First-principles data

Task: estimate the PBE result for CNNb2 [R-3m, No. 166] (+0.8% [0001] uniaxial strain).
Answer: volume 11 Å³/atom

Task: estimate the Tersoff (force field) result for Ge3Si7 [R3m, No. 160] (under 3 GPa pressure).
Answer: volume 20 Å³/atom

Q: What does PBE give for MgO2Zn [P3m1, No. 156]?
A: The volume is 12 Å³/atom.

Q: What does rigid-ion Morse (force field) give for GeO4Sn [P2/c, No. 13] (-3.6% equibiaxial strain in (100))?
A: The volume is 10 Å³/atom.